First-principles data

1. GaN (P63mc) at a doping level of 2.7×10²¹ cm⁻³ (6.25% substitution of N by F), q = 0 dopants in a periodic supercell, undoped-host r2SCAN lattice parameters, site symmetry Cs, scalar-relativistic: TASK on r2SCAN geometries (remark: not checked against measurements; another form is close in energy, and other methods may prefer it; one dopant per cell can't show mixed charge states) number of free carriers per dopant atom in the host bands 0.00
2. MoP [P-6m2], gold in an interstitial position (Au_i): PBEsol on r2SCAN geometries (remark: not checked against measurements; it pushes an atom of P off its site) solution energy of Au relative to bulk Au 7.11 eV
3. hydroxylated α-cristobalite SiO2(101) (single silanols, 4.9 OH/nm²), surface O atom (bonded to 2 Si, and to Mg of the adsorbate; 1.7 Å below the adsorbate-free surface's top heavy atom) beside the adsorbed product of the step O-Mg(C5H5)* + O3 → O-Mg(C5H5O3)* (earlier: MgCp2 binds at O-H and loses Cp as CpH), coverage 0.61 × 10¹⁴ cm⁻²: HSE06 ΔSCF on r2SCAN+rVV10 geometries (remark: its lab check passed, but had no case like this; the product may have lower forms) binding energy Eb of the oxygen 1s level with respect to the vacuum level of the surface without adsorbates (calibrated to one measured line) 538.55 eV, O 1s CLS relative to the substrate component 0.60 eV
4. initially bare diamond(100), with symmetric dimers (2×1), after adsorbing 4.0 HF per nm², reaction HF(g) → HF(surface, split or whole), surface unit cell of 1.01 nm²: r2SCAN+rVV10 (remark: this method missed its lab check on metals; r2SCAN+rVV10's magnetism here may be an artefact) coverage-averaged reaction energy, 0 → this coverage -3.30 eV, average ΔE of reaction over the coverage range from 1.0 per nm² to the present coverage -3.31 eV
5. zinc blende GaAs [F-43m], fluorine in an interstitial position (F_i), q = -1: r2SCAN + T-matrix (remark: not checked against measurements; the defect's scattering is probably a little low; a charged defect's resonance can depend on the cell's size) lowest resonance frequency of phonon scattering from scattering phase shifts, sharp and broad resonances alike 1.1 THz
6. gaseous BiF2, name: bismuth difluoride: binary-encounter-Bethe (BEB) theory on Hartree-Fock orbitals with an ωB97M-V threshold (remark: this method missed its lab check) maximum total electron ionization cross section σ_max 5.65 Å²
7. gas-phase dissociative electron attachment e⁻ + AsMe2(NEt2) → AsMe2 + NEt2⁻: CCSD(T)//ωB97X-D3(BJ) (remark: not checked against measurements) thermodynamic threshold (T = 0 K) 1.72 eV
8. SiBr4 adsorbed on bare monoclinic ZrO2(-111), coverage 0.75 per nm², intact: r2SCAN+rVV10 (remark: at best metastable, as a reacted form is lower in r2SCAN+rVV10) energy cost of deforming the surface to its adsorbed geometry 0.04 eV, E(adsorbate in adsorbed geometry) − E(relaxed free adsorbate) 0.02 eV, ΔE_int of the deformed adsorbate and slab -0.95 eV, non-local van der Waals contribution to the adsorption energy -0.50 eV, ΔE_ZPE on adsorption 0.01 eV, highest-frequency harmonic mode of the adsorbate 491 cm-1
9. clean AlN(000-1)-2×2 with Al adatoms, reaction Al(CH3)3(g) → Al(CH3)2* + CH3* (dissociative adsorption; Al(CH3)2 goes to the N rest atom and CH3 to the Al adatom) at an adatom and the nearest rest atom (bare Al and bare N), 1.00 nm² cell: ωB97M-V//r2SCAN+rVV10 (remark: r2SCAN+rVV10 missed its lab check on barriers; other bonds change too) reverse barrier 2.15 eV
10. Br-covered InP(110) at a coverage of 4.1 Br atoms/nm², starting from the clean surface, removal of one surface atom as InBr(g), surface unit cell of 1.47 nm²: HSE06//r2SCAN+rVV10 (remark: not checked against measurements; a rebuilt layer, which a real surface needn't reach; an upper bound) energy cost of removal at the easiest site found, with any ligands abstracted from the surface 2.95 eV
11. amorphous 4:1:1 indium-gallium-zinc oxide, O atom (bonded to 3 In and 1 Zn; 2.62 Å from the defect) at an O vacancy (charge +2; the missing O was bonded to 3 In; nearest metals In at 2.3 Å, In at 2.5 Å, In at 2.8 Å, In at 3.0 Å and In at 3.1 Å): LAK on r2SCAN geometries (remark: such values missed their lab check; a learned potential made the glass) ¹⁷O NMR quadrupolar coupling parameter C_Q -3.39 MHz
12. 3C-SiC [F-43m], silicon self-interstitial (Si_i), 3C polytype, charge 0, C2v symmetry, local vibrational mode: the highest of 4, mainly a stretch of C-Si: DFT (r2SCAN) (remark: may lie within the host's longitudinal optical band) isotopic shift Δν in the harmonic approximation (³⁰Si relative to ²⁸Si at the Si atom of the defect) -3.2 cm-1
13. non-crystalline Ga-Zn oxide of metal composition Ga:Zn = 1:5, 10 O atoms (those within 4 Å of the defect) at an O vacancy (charge 0; the missing O was bonded to 2 Ga and 1 Zn; nearest metals Ga at 1.3 Å, Ga at 1.5 Å, Zn at 2.6 Å, Zn at 3.1 Å and Zn at 3.1 Å): DFT (r2SCAN) (remark: not checked against measurements; a learned potential made the glass) mean O 1s binding energy shift in the initial-state approximation, relative to the same atoms without the defect -0.08 eV
14. SiHCl2 adsorbed on Si-terminated PtSi(011) (axes b < a < c) precovered with 3.8 CH2CHCH2 per nm², 1.58 nm² surface supercell: RPBE//rev-vdW-DF2 (remark: the same calculation in rev-vdW-DF2 missed its lab check on clean surfaces) formation energy taking HCl(g), SiH4(g) and H2(g) as reference states -1.32 eV, shift in adsorption energy vs. the clean surface (positive if weaker) 0.60 eV
15. near-interface N_O plus H in an a-Al2O3/a-InGaZnO4 stack, 0.6 Å from interface 2 on the amorphous InGaZnO4 side: TASK (remark: one site in one model; shallow levels aren't counted; the passivant doesn't stay bonded at the defect; includes a wider rearrangement of the stack; a more oxidized form may be more stable) stable charge state q at EF = EV (amorphous InGaZnO4) 6 e, stable charge state with the Fermi level at the conduction band minimum of a-InGaZnO4 0.00 e
16. amorphous ZrF4, reaction Zr(C2H5)2* + F* + Zn(C2H5)2(g) → Zr(C2H5)3* + ZnF(C2H5)(g) at a top Zr atom (originally bonded to 6 F), 1.39 nm² cell: rev-vdW-DF2//r2SCAN+rVV10 (remark: not checked against measurements; one site of one small amorphous model) ΔE_uptake of the ligand 1.53 eV
17. HfB2 [P6/mmm], W_i migration: HSE06 on r2SCAN geometries (remark: not checked against measurements; a lower path may be missing; a hybrid on so coarse a k-mesh is unreliable in a metal) migration energy in the (001) plane 2.56 eV
18. amorphous 1:4:1 indium-gallium-zinc oxide, Ga atom (neighbours O at 1.89, 1.93, 2.02 and 2.06 Å; H at 1.60 Å; nearest metal In at 3.05 Å; 1.6 Å from the defect) at an O vacancy holding one H (charge +1; as H on metal; the missing O was bonded to 2 Ga; nearest metals Ga at 1.8 Å, Ga at 2.4 Å, Zn at 2.7 Å, Ga at 2.9 Å and Zn at 3.0 Å): HSE06 on r2SCAN geometries (remark: such values missed their lab check; a learned potential made the glass) gallium-71 quadrupolar coupling C_Q -19.6 MHz, electric field gradient asymmetry parameter 0.38
19. cubic Y2O3 [Ia-3], F on O's site, net spin 0 μB at charge +1 and 1 μB at charge 0: hybrid DFT (HSE06) (remark: such values missed their lab check) reorganization energy in charge state +1, from the optimized geometry of charge state 0 1.38 eV, SHR in charge state +1, from the geometry of charge state 0 37, effective harmonic phonon energy of the q = +1 potential energy curve in the +1/0 configuration coordinate diagram 33 meV, effective harmonic phonon energy of the q = 0 potential energy curve in the +1/0 configuration coordinate diagram 33 meV
20. the reaction SiH3CH3* → CH3* + SiH3* on Co/Si-terminated CoSi(100) precovered with 6.8 CH3 per nm², 1.17 nm² cell: RPBE//rev-vdW-DF2 (remark: the layer rearranges into a higher form than its reference, and a lower one may exist; the reactant is unbound in this method, so this means little) energy barrier for the surface reaction from the adsorbed initial state 1.67 eV
21. rutile TiO2, zinc-for-titanium substitution (Zn_Ti): hybrid DFT (HSE06) upper limit of the stable charge-state range 2 e, lowest thermodynamically stable charge state -2 e
22. antipolar orthorhombic ZrO2 (space group Pbca) in which yttrium substitutes for 6.25% of the cations and chlorine for 3.12% of the anions, fully relaxed, single Zr30Y2O62Cl2 SQS: DFT-LDA (remark: not checked against measurements) E − E_Pca2_1 -16.3 meV per formula unit
23. hydroxylated α-Al2O3 (0001) slab with 15.3 bridging OH per square nanometre, recoil ejection of H from the surface, T = 0 K, cell area A = 1.37 nm², outward recoil ⊥ surface, outermost H bound to 1 surface O: r2SCAN molecular dynamics (remark: not checked against measurements; from the kinematics of one elastic head-on hit from behind, so not a sputtering threshold) He ion energy required to give the threshold recoil in a head-on elastic collision 8.06 eV, Ne ion energy required to give the threshold recoil in a head-on elastic collision 28.6 eV, Ar ion energy required to give the threshold recoil in a head-on elastic collision 54.0 eV, Kr ion energy required to give the threshold recoil in a head-on elastic collision 110 eV, Xe ion energy required to give the threshold recoil in a head-on elastic collision 171 eV, minimum incident electron energy to transfer the threshold recoil energy 2.38 keV
24. amorphous GeS2 network, reaction S-S + HBr → S-Br + H-S of one molecule with one S-S bond, at one 2.06 Å bond picked for a low product, with the attacked S bonded to 1 S and 1 Ge, and the leaving S to 1 S and 1 Ge at an angle of 114° to the bond: PBE0-D3(BJ) on r2SCAN+rVV10 geometries (remark: a learned potential made the glass) computed zone-centre energy gap of the cell prior to the molecule's arrival 2.72 eV, computed zone-centre energy gap of the cell before the neighbouring molecule reacts 2.74 eV, computed gamma-point energy gap of the simulation cell at the TS geometry 1.80 eV, computed HOMO–LUMO gap of the product cell at Γ 2.69 eV
25. HfO2 [Pca21], complex of a tantalum-for-hafnium substitution and a scandium-for-hafnium substitution (Ta_Hf–Sc_Hf), charge +1, spin 1/2, about C1 symmetry, nucleus: Hf with 7 O at 2.03 to 2.26 Å, 2.24 Å from the atom with the most spin: r2SCAN on HSE06 geometries (remark: the electron may be partly the host's own; the isotropic part lacks core polarization) Hf-177 isotropic HFCC -14.2 MHz, ¹⁷⁷Hf anisotropic hyperfine parameter b (A∥ = a + 2b) 0.23 MHz
26. single Sb atom adsorbed on monolayer 1T-PtS2: transition-state theory on r2SCAN+rVV10 (remark: this method missed its lab check on barriers; a lower route may have been missed; assumes that the spin changes freely along the path; functionals disagree on its spin; the prefactor is assumed, and may be tenfold off; only a scale, as the barrier is under 3 kT) Γ_hop per path in the easiest direction at 250 °C 6e+11 s⁻¹, Γ_hop per path in the easiest direction at 400 °C 1.5e+12 s⁻¹
27. Ru(0001) surface with a (2×2) overlayer of O in hcp hollows at 0.25 ML coverage, band of the rock of CH3 bonded to Al and Ru (the higher in wavenumber of 2 such; one mode per cell) at the reacting site after the step AlMe3 → AlMe2* + Me*, 1.0 nm² supercell: r2SCAN+rVV10 (remark: not checked against measurements; the product may have lower forms) IR band intensity per simulation cell (electric field along the surface normal) 0.0 km/mol
28. Hf0.5Zr0.5O2 (polar orthorhombic, No. 29) doped with La and Ta on 6.25% and 6.25% of the cation sites respectively, -2% biaxially strained (001) film, disorder represented by a single Hf14Zr14La2Ta2O64 SQS, concerted polarization flip, polar and spacer layers exchanging roles: r2SCAN+rVV10 (remark: not checked against measurements) barrier height for polarization switching 47.3 meV per formula unit, reaction energy of polarization switching, E_final − E_initial, without dopant rearrangement -4.3 meV per formula unit, half of the polarisation reversal 2P_s along the c-axis 57.6 μC cm⁻²
29. tetragonal (P42/nmc) Hf0.5Zr0.5O2 co-doped with 6.25 at.% Mg and 12.5 at.% Ta (cation basis), fully relaxed, single Hf13Zr13Ta4Mg2O64 SQS: DFT (PBEsol) (remark: the same calculation in r2SCAN+rVV10 missed its lab check; the tetragonal cell is distorted, and is tetragonal only on average) E − E_Pca2_1 37.4 meV per formula unit
30. amorphous In-Ga-Zn oxide (In:Ga:Zn = 1:1:2), Zn atom (bonded to 4 O; 3.44 Å from the defect) at an O vacancy holding one H (charge -1; as H on metal; the missing O was bonded to 1 In, 1 Ga and 2 Zn; nearest metals In at 2.0 Å, Zn at 2.0 Å, Zn at 2.1 Å, Ga at 2.2 Å and Zn at 3.4 Å): DFT (r2SCAN) (remark: not checked against measurements; a learned potential made the glass; metals trap two of the electrons, and in HSE06 such forms are almost never as stable as charge +1; without the cell's charged background, about 0.2 eV higher per unit of positive charge; with the core hole its sign may differ) initial-state zinc 1s core-electron binding energy minus its mean value in the film without defects 0.16 eV, initial-state contribution to the Zn 1s binding energy shift, referenced to the same atom with no defect present 0.02 eV
31. gaseous GeMe3(SiMe3), name: trimethyl(trimethylsilyl)germane: binary-encounter-Bethe (BEB) theory on G0W0 levels//ωB97X-D3(BJ) (remark: this method missed its lab check) maximum total electron ionization cross section σ_max 27.3 Å²
32. Ir on Ta's site in amorphous Ta50N32O18, mean over sites: RPBE on r2SCAN geometries (remark: not checked against measurements; a learned potential made the glass; only 1 site gave a value; sites were chosen for an easy hop of the host's atom) excess activation energy of vacancy-mediated hopping over Ta's own (hop barrier difference less vacancy binding) 0.02 eV